DFT results

crystal; symmetry; theory; AlAs–AlP mixing energy (F4̄3m endmembers as reference) [meV/atom]
ordered AlAs₀.₅P₀.₅; P4̄m2; rSCAN; 7.211